r2SCAN+rVV10 gives a slab cut parallel to the (10-10) plane of chromium monotelluride (t ≈ 10 Å, outermost Te atoms replaced with Se) a magnetization M of 2.00 μB/atom.

PBEsol predicts that the (11-20) CoCu3 surface (space group No. 166) (3.7 Å slab) has a magnetization M of 0.44 μB/atom.

PW91 gives the (001) C38-type manganese aluminum germanide surface (11.7 Å slab) a magnetization M of 0.71 μB/atom.

PBE predicts that MnFe2Ni (space group P4/mmm) (remark: doubtful) has a magnetization M of 0.67 μB/atom.

PBEsol predicts that the (100) rutile cobalt(II) fluoride surface (11.5 Å slab) has a magnetization M of 1.00 μB/atom.

PBE gives the (100) surface of Mn2FeGe (space group Ama2) (4.2 Å film) a magnetization M of 2.18 μB/atom.

WC gives a sheet of Cr2Si2TeS5 (remark: not the ground state) a magnetization M of 0.60 μB/atom.

PBE predicts that the (010) Fe3Co surface (space group No. 65) (6.0 Å slab) has a magnetization M of 2.43 μB/atom.

SCAN predicts that HfMo2TiO8 (space group No. 10) has a magnetization M of 0.33 μB/atom.

PBEsol predicts that MnBi (space group P63/mmc) has a magnetization M of 1.72 μB/atom. Experiment gives it a saturation moment per atom of 1.9 μB (low-temperature phase (LTP), low temperature, approximate, magnetometer).

r²SCAN predicts that VGeSn (space group No. 43) has a magnetization M of 0.31 μB/atom.

PBE predicts that the (100) CaBeTiPb2 surface (space group No. 129) (9.0 Å slab) has a magnetization M of 0.00 μB/atom.

HSE06 predicts that a sheet of rhombohedral CrCl3 (space group R-3) (1 layer) has a magnetization M of 0.75 μB/atom.

PBEsol gives Mn4Pt5Ni7 (space group Cmm2) (remark: doubtful) a magnetization M of 1.12 μB/atom.

PBE gives a (100) film of CoCuAl (about 7 Å thick, with Ti for the outermost Al) a magnetization M of 0.13 μB/atom.

r²SCAN gives the (11-20) IrCo2 surface (space group No. 164) (5.3 Å slab) a magnetization M of 1.55 μB/atom.

PBEsol gives the (10-10) CrMnTe2 surface (space group No. 164) (14.2 Å slab) a magnetization M of 1.83 μB/atom.

PBEsol predicts that PdCo3Ni3AgIn4 (space group Pm) has a magnetization M of 0.35 μB/atom.

LDA predicts that a slab cut parallel to the (0001) plane of nickel (t ≈ 8 Å, outermost Ni atoms replaced with Pd) has a magnetization M of 0.43 μB/atom.

PBEsol predicts that the (001) diiron arsenide surface (space group No. 129) (5.8 Å slab) has a magnetization M of 1.28 μB/atom.

PBE+rVV10L gives HfTiNbVO8 (space group No. 8) a magnetization M of 0.17 μB/atom.

LDA predicts that a sheet of VPt3Se8 (space group P-3m1) (1 layer) has a magnetization M of 0.08 μB/atom.

LDA predicts that the (110) surface of MnCuCdAl (space group P4mm) (6.0 Å film) has a magnetization M of 0.85 μB/atom.

PBE+U predicts that sodium chromium disulfide (space group No. 164) has a magnetization M of 0.75 μB/atom.